First-principles data

Cu₃F₁₂Rb₂Rh (R3̄m, no. 166) by r2SCAN+U -> ΔHf -2.16 eV/atom
GaInO₅Sr₂ (Cmc2₁, no. 36) by r2SCAN -> conduction-band effective mass 0.34 m₀